First-principles data

With ωB97M-V/SMD//B3LYP-D4 with no outer waters, we obtain for aqueous-phase [MoOF3(OH)(H2O)]− (distorted octahedron, spin multiplicity 2) a spin density condensed to the molybdenum atom of 0.94. Calculations on a freestanding (100)-oriented antipolar Pbca HfO2 thin film with a thickness of 6 cation layers (indexed in a 10.0 × 5.2 × 5.0 Å basis, double-sided H2O adsorption, 3 per side per 26 Å² cell) with one-shot HSE06 on r2SCAN+rVV10 orbitals and geometries (remark: the same calculation in r2SCAN+rVV10 missed its lab check) yield a surface formation energy (mean of both faces, relative to the crystal and free H2O at 0 K) of -0.28 J/m2 and an E_ads per H2O on the clean slab (negative if exothermic) of -1.225 eV. With B2GP-PLYP-D3(BJ)//ωB97X-D3(BJ), we obtain for the gas-phase dissociative ionization e⁻ + SnF4(OMe2) → SnF4⁺ + Me2O + 2 e⁻ (remark: not checked against measurements) a thermodynamic threshold energy at 0 K of 15.18 eV. With DFT-r2SCAN, we obtain for interstitial O at the Σ5 (310)[001] symmetric tilt grain boundary in fluorite NiSi2 (most stable site, one solute atom per 0.92 nm²) a r_min(O–Si) measured from the solute of 1.71 Å, a r_min(O–Ni) measured from the solute of 2.01 Å, a Bader partial charge of the O impurity atom of -1.65 e and a Voronoi volume VV of solute O of 14.2 Å³. With PBEsol + Boltzmann transport with a constant mean free path, we obtain for InAu5K3 in Imma (crystal structure from r2SCAN, cell edges a, c, b in order of increasing length) (remark: the same calculation in r2SCAN missed its lab check) a normal Hall coefficient at 295 K (low field along a, negative for n-type conduction) of -18.4 ×10⁻¹⁰ m³/C, an ordinary Hall coefficient for B ∥ b and ωcτ ≪ 1 at 295 K (RH < 0 for electrons) of -15.6 ×10⁻¹⁰ m³/C, a low-field ordinary RH (295 K, H ∥ c) of -3.86 ×10⁻¹⁰ m³/C and a 295 K ordinary Hall coeff. (low field, avg. over directions, − for electrons, + for holes) of -12.6 ×10⁻¹⁰ m³/C. Calculations on the hcp Ru(0001) / Y-terminated C15 Al2Y(111) junction (listed bottom to top, 4:1 surface-cell match, strain ≤ 1.3%, close-packed rows parallel) with DFT-r2SCAN (remark: this method missed its lab check; an idealized interface) yield a work of adhesion between the lower Ru and the upper Al2Y of 4.03 J/m2. Calculations on C(Si)-Ge(Si) in α-quartz silicon dioxide (charge +1, spin 1/2, about C1 symmetry, nucleus: Ge with 4 O at 1.71 to 1.82 Å, part of the defect, 4.14 Å from the atom with the most spin) with DFT-HSE06 yield a ⁷³Ge NQCC (eQV_zz/h) of -57.6 MHz, an electric field gradient asymmetry parameter of 0.14 and a N↑ − N↓ in the atom's Voronoi cell of 0.000 electrons. Calculations on the etch step (*O)2(*SiH)SiF + HF(g) → (*O)(*SiH)SiF2 + *OH (HF breaking the Si-O back bond; O inserted in two of its back bonds) on Si(100)-2×1 with the dangling bond of every dimer atom saturated by one H (1.18 nm² surface cell) with transition-state theory on HSE06-D3(BJ)//r2SCAN+rVV10 with a CCSD(T) cluster correction (remark: r2SCAN+rVV10 missed its lab check on barriers) yield a log10(r/s⁻¹) for barrier crossing per vacant site from the gas at 1 Torr and 25 °C of -10.1, a log10(r/s⁻¹) for barrier crossing per vacant site from the gas at 1 Torr and 250 °C of -4.7, a log10(r/s⁻¹) for barrier crossing per vacant site from the gas at 1 Torr and 600 °C of -1.7, a log₁₀[k(25 °C)/s⁻¹] for reaction from the adsorbed complex of -5.3, a log₁₀[k(250 °C)/s⁻¹] for reaction from the adsorbed complex of 2.0 and a log₁₀[k(600 °C)/s⁻¹] for reaction from the adsorbed complex of 5.9. Calculations on the reaction aniline → NHPh* + H* (by N-H scission, with the H going to the surface's O) on Mo(110), with half a layer of O in threefold hollows (2×1) (1.12 nm² cell, gas at 10 Pa) with transition-state theory on rev-vdW-DF2//r2SCAN+rVV10 (remark: this method missed its lab check on sticking probabilities; the product can fall back, so it assumes a further step that takes 1 s; with estimated vibrations) yield a log10 of the net turnover frequency in s⁻¹ at 150 °C, neglecting competing reactions of -5.2, a log10 of the net turnover frequency in s⁻¹ at 250 °C, neglecting competing reactions of -6.9, a log10 of the net turnover frequency in s⁻¹ at 350 °C, neglecting competing reactions of -8.2 and a log10 of the net turnover frequency in s⁻¹ at 450 °C, neglecting competing reactions of -9.0. Calculations on gaseous AlHEt2 (name: diethylhydridoaluminium) with ωB97M-V//ωB97X-D3(BJ) yield an IE_v of 9.26 eV and an adiabatic ionization energy of 8.50 eV. With RPBE ΔSCF on r2SCAN+rVV10 geometries, we obtain for a C atom (bonded to 2 H, O and C) of intact adsorbed SiMe3(OEt) on bare TiN (100) substrate (at a coverage of 0.86/nm²) (remark: its lab check passed, but had no case like this; the hole is probably overscreened in this small cell) a binding energy of the C 1s photoemission line (zero at the Fermi level, calibrated using one measured line) of 287.83 eV. Calculations on a Si atom (bonded to 3 C and N) of intact adsorbed SiMe3(NMe2) on bare β-Si3N4(0001) (coverage 0.67 per nm²) with HSE06 ΔSCF on r2SCAN+rVV10 geometries (remark: not checked against measurements; the surface is metastable, as it has a lower form; at best metastable, as a reacted form is lower) yield a Si 2p3/2 BE shift relative to gas-phase TMSDMA (Si bonded to N and 3 C) of 1.17 eV. With DFT-r2SCAN, we obtain for a Ga atom (bonded to 5 O at 1.86 to 2.09 Å) in amorphous In-Ga-Zn oxide (In:Ga:Zn = 2:1:2) (defect-free, quenched sample 1) (remark: such values missed their lab check; a learned potential made the glass) a ⁷¹Ga quadrupole coupling constant (C_Q) of 26.5 MHz and a quadrupolar asymmetry parameter ηQ of 0.19. With DFT (LDA), we obtain for wurtzite GaN with Li on 4.17% of the cation sites and Zr on 8.33% of the cation sites (stress-free, one quasi-random Ga42Zr4Li2N48 cell) (remark: not checked against measurements) an a lattice parameter of 3.190 Å and a c-axis lattice constant of 5.159 Å. Calculations on a pair of neutral Mg and As atoms in vacuum (lowest-energy state found, classical scattering from the repulsive branch, as a function of c.m. collision energy) with scalar-relativistic r2SCAN (remark: not checked against measurements) yield a momentum-transport cross section for collisions at 100 eV of 3.07 Å², a momentum-transport cross section for collisions at 300 eV of 1.78 Å², a momentum-transport cross section for collisions at 1000 eV of 0.884 Å² and a momentum-transport cross section for collisions at 3000 eV of 0.404 Å². Calculations on C(Al) in rhombohedral perovskite lanthanum aluminum oxide with DD-RSH-CAM (remark: a charge may not be stable; this method missed its lab check on levels) yield a PL band width W(300 K) for hole capture by the 0 state of 1.13 eV.